Calculations on CrCoNiPt (Pmmm) with LDA (VWN) (remark: doubtful: it includes the strain energy of another functional's geometry) yield a formation energy referenced to the P4/mmm phases of CrCoPt2 and CrCoNi2 of -3.655 meV/atom.